Calculated properties

| crystal | space group | case | method | trap level E$_t$ − E$_v$ (+/0) [eV] | trap depth E$_c$ − E$_t$ (+/0) [eV] | trap level E$_t$ − E$_v$ (0/-) [eV] | trap depth E$_c$ − E$_t$ (0/-) [eV] |
|---|---|---|---|---|---|---|---|
| Cd$_2$SnGeP$_4$ | I-4, #82 | $\mathrm{Al_{Ge}}$ defect | r²SCAN with HSE06 band edges | 0.00 | 1.40 | 0.03 | 1.37 |